NaPS3 (#71) / PBEsol / theoretical minimum direct energy gap: 1.371 eV